crystal, system, theory, remark, result
amorphous ternary oxide containing indium and zinc in a mole ratio of 1 to 1, "O atom (bonded to 4 In; 3.99 Å from the defect) at interstitial H (charge -1; as a hydroxyl; nearest metals In at 2.3 Å, In at 2.7 Å, Zn at 2.8 Å, In at 2.8 Å and Zn at 3.0 Å)", r²SCAN, "not checked against measurements; a learned potential made the glass; it may ionize in a larger cell; metals trap two of the electrons, and in HSE06 such forms are almost never as stable as charge +1; includes a lasting rearrangement of the glass; without the cell's charged background, about 0.2 eV higher per unit of positive charge; with the core hole its sign may differ", initial-state contribution to the O 1s binding energy shift from the average over O atoms in the defect-free film 0.19 eV; defect-induced initial-state shift in the O 1s binding energy of the same atom -0.22 eV
gaseous Ta(NtBu)F2, name: (tert-butylimido)difluorotantalum, ωB97X-D3(BJ), -, Hirshfeld atomic charge of Ta 0.75 e; NtBu Hirshfeld charge -0.24 e; q_Hirshfeld per F atom -0.25 e; Hirshfeld spin population on the Ta atom 0.99; Hirshfeld spin population on the NtBu ligand -0.01; unpaired spin population on each fluorine from Hirshfeld analysis 0.01
surface reaction Al(CH3)2Cl(ads) + ScBr3(ads) → Al(CH3)2BrCl(ads) + ScBr2(ads) on Al/Sc-terminated Al3Sc(111), -, r2SCAN+rVV10//rev-vdW-DF2, "the same calculation in rev-vdW-DF2 missed its lab check; a lower path, on which other bonds change too, may exist; only an estimate, as no saddle converged", E_act vs. separately adsorbed reactants 1.46 eV
amorphous phase of ZrSiO4, "reaction Zr-O + H2O → Zr-OH + H-O of one molecule with one Zr-O bond, at one 1.99 Å bond picked as typical, with the attacked Zr bonded to 8 O, and the leaving O to 1 Si and 1 Zr at an angle of 160° to the bond", PBE0-D3(BJ) on r2SCAN+rVV10 geometries, a learned potential made the glass, calculated band gap Eg at Γ of the pristine host (no molecule present) 6.26 eV; calculated HOMO–LUMO gap of the reactant-complex cell at Γ 6.33 eV
H-terminated 4H-SiC(0001) (one H per surface Si atom), "reaction Si-H* + Hf(NMe2)4 → Si-Hf(NMe2)3* + HNMe2 (Hf(NMe2)4 = tetrakis(dimethylamido)hafnium), 0.98 nm² cell", ωB97M-V//r2SCAN+rVV10, "r2SCAN+rVV10 missed its lab check on barriers; from a constrained structure, not a true saddle; on the hexagonally stacked one of this polytype's two terraces", transition-state energy relative to the adsorbed state 0.85 eV; apparent activation energy relative to the separated reactants 0.10 eV
cubic boron monoarsenide, "P on the B site (P_B), neutral, 1e20 defects/cm³", r2SCAN + T-matrix and Boltzmann transport, "this method missed its lab check; rough, as its electronic state depends on the k-points", mean phonon-defect scattering rate τ⁻¹ at a frequency of 1.5 THz 11 ns⁻¹; mean phonon-defect scattering rate τ⁻¹ at a frequency of 2 THz 220 ns⁻¹; mean phonon-defect scattering rate τ⁻¹ at a frequency of 3 THz 150 ns⁻¹; mean phonon-defect scattering rate τ⁻¹ at a frequency of 4 THz 77 ns⁻¹; mean phonon-defect scattering rate τ⁻¹ at a frequency of 6 THz 68 ns⁻¹; mean phonon-defect scattering rate τ⁻¹ at a frequency of 8 THz 65 ns⁻¹
zinc blende boron monophosphide, "Sb on the B site (Sb_B), charge +2", GGA-PBEsol, "from a small supercell, whose images affect the defect strongly", radial distance R of the 4 nearest P atoms from Sb 2.34 Å; Sb–P bond-stretching stiffness for each of the 4 P atoms closest to Sb 15.4 eV/Å²
diffusion of the Ni self-interstitial along the Σ5 (310)[001] symmetric tilt grain boundary in fluorite NiSi2, -, r²SCAN, "not checked against measurements; the defect's lowest form includes an antisite, and might come apart; a path might leave an antisite behind", "diffusion barrier along [001] 1.34 eV; excess migration barrier over bulk for the easiest direction -0.35 eV; migration barrier in the easiest direction minus the bulk's, plus the segregation energy -2.10 eV"